Formula & Symmetry & Functional & Result \\
\hline
rhombohedral magnesium scandium niobium oxide Mg2ScNbO6 & #146 & r2SCAN & crystal density 4.28 g cm⁻³; ΔE vs. competing phases 21 meV/atom; cohesive energy 6.29 eV per atom \\
orthorhombic AuSi2P3 & #44 & HSEsol & crystal density 5.12 g cm⁻³; ΔE vs. competing phases 23 meV/atom \\